## ScAu<sub>2</sub>Sn in I4/mmm
GGA-PBEsol results
(ρλ)_c: 11.81 10⁻¹⁶ Ω m²

## Ru5Pt in P-6m2
r²SCAN results
(ρλ)_c: 8.088 10⁻¹⁶ Ω m²

## Ti<sub>2</sub>Ru in I4/mmm
GGA-PBEsol results
(ρλ)_c: 17.87 10⁻¹⁶ Ω m²
energy difference ΔE with respect to the P4/mmm phase: -15.19 meV per atom

## La<sub>2</sub>PtRhP<sub>2</sub> in P-6m2
r²SCAN results
(ρλ)_c: 494.9 10⁻¹⁶ Ω m²

## Ti2Ag2C in R-3m
r²SCAN results
(ρλ)_c: 29.10 10⁻¹⁶ Ω m²

## CaAgCu in P4/nmm
r²SCAN results
(ρλ)_c: 39.99 10⁻¹⁶ Ω m²

## ZrGa<sub>2</sub>Al in P4/mmm
r²SCAN results
(ρλ)_c: 9.714 10⁻¹⁶ Ω m²

## V2Pd in P4/nmm
r²SCAN results
(ρλ)_c: 23.14 10⁻¹⁶ Ω m²

## La<sub>2</sub>Ag<sub>2</sub>SbP in P-6m2
r²SCAN results
(ρλ)_c: 21.72 10⁻¹⁶ Ω m²

## YAgNiGe2 in I-4m2
r²SCAN results
(ρλ)_c: 9.619 10⁻¹⁶ Ω m²

## Ti<sub>4</sub>CuAg in P4/mmm, lattice parameters set to Ti<sub>4</sub>AuAg values
r²SCAN results
(ρλ)_c: 25.00 10⁻¹⁶ Ω m²

## Ga4Si in I4/m
r²SCAN results
(ρλ)_c: 6.142 10⁻¹⁶ Ω m²

## CaMgCu in P4/nmm
r²SCAN results
(ρλ)_c: 18.18 10⁻¹⁶ Ω m²

## BaRhGe<sub>3</sub> in I4mm
r²SCAN results
(ρλ)_c: 16.80 10⁻¹⁶ Ω m²

## HfGe in P6<sub>3</sub>/mmc, wurtzite input cell
GGA-PBEsol results
(ρλ)_c: 34.98 10⁻¹⁶ Ω m²
energy difference ΔE with respect to the Fm-3m phase: 423.4 meV per atom

## Ta<sub>3</sub>Pd<sub>2</sub>Zn in P4mm, lattice parameters set to Zr<sub>3</sub>Pd<sub>2</sub>Zn values
r²SCAN results
(ρλ)_c: 55.51 10⁻¹⁶ Ω m²

## Ta2RuAl3 in R-3m, on the lattice of Hf2RuAl3
r²SCAN results
(ρλ)_c: 16.25 10⁻¹⁶ Ω m²

## CaCuAl in P4/nmm, on the lattice of CaPtAl
r²SCAN results
(ρλ)_c: 31.45 10⁻¹⁶ Ω m²

## CdGa in P-6m2
r²SCAN results
(ρλ)_c: 8.989 10⁻¹⁶ Ω m²

## YCu3Al2 in P6/mmm
r²SCAN results
(ρλ)_c: 10.73 10⁻¹⁶ Ω m²

## MgAg<sub>2</sub>Zn in P4/mmm
GGA-PBEsol results
(ρλ)_c: 8.466 10⁻¹⁶ Ω m²

## MoNbAl<sub>2</sub> in P4/mmm, lattice parameters set to TiNbAl<sub>2</sub> values
r²SCAN+rVV10 results
(ρλ)_c: 9.944 10⁻¹⁶ Ω m²

## Sr<sub>2</sub>AgGa<sub>3</sub> in P-6m2
r²SCAN results
(ρλ)_c: 13.45 10⁻¹⁶ Ω m²

## rhombohedral Ni<sub>3</sub>S<sub>2</sub>
GGA-PBEsol results
(ρλ)_c: 17.79 10⁻¹⁶ Ω m²